Computed values

When a tetragonal ScNiC₂(100) slab (P4/nmm) (5.0 Å thick layer) is calculated with DFT (PBEsol), the DOS within ~0.2 eV of E_F is 0.503 states/eV per atom.
We ran TASK on a trigonal KNaGe₂As₂(112̄0) slab (P3m1) (5.7 Å thick layer) and found that its electron affinity χ is 1.96 eV.
We ran DFT (PBEsol) on a tetragonal TiAu₂Cu(110) slab (P4/mmm) (4.2 Å thick layer) and found that its WF is 4.52 eV.
When a tetragonal ScPd₅Zn₄(110) slab (P4/mmm) (6.7 Å thick layer) is calculated with PET-OMAD-S (machine-learned potential), the surface energy per unit area is 1.18 J/m².
When orthorhombic Ba₂Ti₂PN₃ (Imma) is calculated with r2SCAN meta-GGA, the mass density is 5.050 g cm⁻³, the mean nearest-neighbour distance is 2.261 Å, the length of lattice vector a is 5.823 Å, the lattice parameter b is 5.849 Å, the cell parameter along the c axis is 17.12 Å and the mean nearest-neighbour distance of N is 1.996 Å.
We ran PBEsol+DMFT on a P-for-B substitution in tetragonal dicobalt boride (I4/mcm) (sublattice concentration 1/8) and found that its max. long-lived d moment (PM state) is 0.484 μ_B and its max. d-shell μ_inst is 1.501 μ_B.
When a neutral Te antisite on the Se site (site 3 of 3) in trigonal TiMoSe₃Te (P3m1) (cell size N_atoms = 24) is calculated with rVV10, the DOS within ~0.4 eV of E_F is 0.406 states/eV per atom.
When tetragonal Cs₂HfCl₅I (I4mm) is calculated with r2SCAN meta-GGA, the mass density is 3.967 g cm⁻³, the mean nearest-neighbour distance is 2.788 Å, the length of lattice vector a is 7.713 Å, the cell parameter along the c axis is 10.53 Å and the mean nearest-neighbour distance of Cl is 2.443 Å.